Simulation summary

## monoclinic HfO2 [P21/c], interstitial N next to interstitial N, charge +1, spin 1/2, about C1 symmetry, nucleus: Hf with 7 O at 2.04 to 2.52 Å and 2 N at 2.12 to 2.64 Å, 2.12 Å from the atom with the most spin
r2SCAN on HSE06 geometries results
remark: this charge is never the stable one; the isotropic part lacks core polarization
A_iso(¹⁷⁷Hf): 35.8 MHz
b(¹⁷⁷Hf) in A∥ = a + 2b: 3.13 MHz